First-principles data

Formula, Space group, System, Method, Remark, Result, experimental value
LiNbO3-type MgTiO3, R3c, "Mn_Ti, 12.5% Mn", PBEsol+DMFT, -, largest lasting moment of a d shell in the paramagnet 2.960 μB; largest instantaneous moment of a d shell 3.160 μB, -
MgHg2Te3, P3m1, "Vac_Mg^{×} (site 1 of 2), 48-atom cell", r2SCAN+D3(BJ), doubtful, net spin moment of the cell 0.443 μB; largest spin moment on one atom 0.059 μB, -
CN, Pnnm, -, DFT (r2SCAN), -, computed band gap 4.1 eV, -
Mg2AuAg, P4/mmm, "Cd substituting for Mg, 1 in 16", hybrid DFT (HSE06), -, density of states within about 0.4 eV of the Fermi level 0.250 states/eV per atom, -
rhombohedral LaAlO3, R-3c, -, hybrid DFT (HSE06), -, lattice constant a 5.358 Å; lattice constant c 13.07 Å, "a = 3.788 Å (pseudocubic, single crystal, pseudocubic cell)"
Sr3As2, Immm, "(010) facet, 11.9 Å film", r2SCAN+rVV10, -, surface energy 0.5 J/m², -
SrCaRuCuZn6, Cm, -, AM05, doubtful: it includes the strain energy of another functional's geometry, energy of mixing from Sr2RuCuZn6 and Ca2RuCuZn6 in the C2/m structure 0.395 meV/atom, -
Li2BaSrSb2, P-3m1, "(11-20) facet, 4.8 Å film", hybrid DFT (HSE06), -, computed band gap 1.3 eV, -
Ta2PdSe6, C2/m, "Cl_Se (site 3 of 3), 1 in 30", r2SCAN+D3(BJ), -, lattice constant a 12.55 Å; lattice constant b 3.386 Å; lattice constant c 10.47 Å; mean distance from the doped site to its 3 nearest neighbours 2.668 Å; change in volume per atom -0.170 %, -
Sc3Zn4Al2, C2/m, "(001) facet, 21.8 Å film", DFT (r2SCAN), -, work function 3.8 eV, -
Sc3GaO, P6_3/mmc, "(10-10) facet, 15.8 Å film", hybrid DFT (HSE06), -, work function 4.0 eV, -
YWO4, C2/c, "(010) facet, 16.4 Å film", hybrid DFT (HSE06), -, density of states within about 0.2 eV of the Fermi level 0.162 states/eV per atom, -